{"formula": "monoclinic Li2TeS3 (010) surface", "sg": "P2_1/c", "case": "11.3 Å film", "xc": "PBEsol", "E_surf [J m-2]": 0.98}
{"formula": "tetragonal Ni2InO4", "sg": "I4_1/amd", "case": "S incorporated on the O sublattice, 1 in 16", "xc": "r2SCAN", "near-Fermi-level density of states (DOS, window half-width ≈ 0.4 eV) [states/eV per atom]": 0.312, "spin polarisation near the Fermi level [%]": 98.83, "total magnetization of the cell [Bohr magnetons]": 12, "maximum atom-resolved spin moment [Bohr magnetons]": 1.565}
{"formula": "monoclinic MnOF2 (010) surface", "sg": "P2_1/c", "case": "12.3 Å film", "xc": "HSE06", "calculated energy gap [eV]": 1.18}
{"formula": "tetragonal Nb3B2", "sg": "P4/mbm", "case": "Ga incorporated on the B sublattice, 1 in 12", "xc": "HSE06", "near-Fermi-level density of states (DOS, window half-width ≈ 0.4 eV) [states/eV per atom]": 0.255}
{"formula": "hexagonal TiPdGe (11-20) surface", "sg": "P-6m2", "case": "4.3 Å film", "xc": "r2SCAN", "E_surf [J m-2]": 1.61}
{"formula": "Fe8N", "case": "(101) film, about 8 Å thick, with Mn for the outermost Fe", "xc": "PBEsol", "near-Fermi-level density of states (DOS, window half-width ≈ 0.2 eV) [states/eV per atom]": 0.918, "spin polarisation near the Fermi level [%]": -13.39}
{"formula": "tetragonal V2Sn (101) surface", "sg": "I4/mmm", "case": "6.1 Å film", "xc": "r2SCAN", "E_surf [J m-2]": 1.98}
{"formula": "orthorhombic strontium carbonate (SrCO3)", "sg": "Imm2", "case": "neutral O vacancy (3-fold site), 30-atom cell, from the pure elements", "xc": "LDA", "remark": "doubtful: it includes the strain energy of another functional's geometry", "formation enthalpy [eV]": 5.24}
{"formula": "Ba2Sr3Ga5Sn", "sg": "P-6m2", "xc": "HISS", "near-Fermi-level density of states (DOS, window half-width ≈ 0.4 eV) [states/eV per atom]": 0.248}
{"formula": "Rb2YScS4", "case": "(11-20)-oriented film, about 8 Å thick, with Cs for the outermost Rb", "xc": "r2SCAN", "calculated minimum direct band gap [eV]": 2.496}
{"formula": "tetragonal MoCr3Rh4 (100) surface", "sg": "I4/mmm", "case": "7.5 Å film", "xc": "PBEsol", "remark": "not the ground state; doubtful", "near-Fermi-level density of states (DOS, window half-width ≈ 0.2 eV) [states/eV per atom]": 1.244, "maximum atom-resolved spin moment [Bohr magnetons]": 3.021}
{"formula": "orthorhombic Au4In5Sn3", "sg": "Fmm2", "case": "neutral In vacancy (site 1 of 3), 24-atom cell, from the pure elements", "xc": "r2SCAN", "formation enthalpy [eV]": 0.76}